crystal	system	functional	remark	result
hydroxylated α-cristobalite SiO2(101) (single silanols, 4.9 OH/nm²)	surface O atom (bonded to Si, and to Ge of the adsorbate; 0.3 Å below the adsorbate-free surface's top heavy atom) beside the adsorbed product of the step O-GeCl3* + Sb(SiMe3)3 → O-GeCl2(Sb(SiMe3)2)* + SiMe3Cl (earlier: GeCl4 binds at O-H and loses Cl as HCl), coverage 0.61 × 10¹⁴ cm⁻²	r2SCAN ΔSCF on r2SCAN+rVV10 geometries	its lab check passed, but had no case like this; the product may have lower forms	initial-state term of ΔE_B(O 1s) relative to the substrate line 0.17 eV
amorphous HfO2 bearing 6.7 fluorine atoms per square nanometer	O atom (bonded to O and 2 Hf of the surface) of adsorbed atomic O, coverage 0.84 × 10¹⁴ cm⁻²	r2SCAN ΔSCF on r2SCAN+rVV10 geometries	not checked against measurements; one small patch, and a learned potential made the glass; the surface is metastable, as it has a lower form; a bond of the surface opens	O 1s BE shift, initial-state part (reference: O bonded to 2 H in gas-phase H2O) 1.81 eV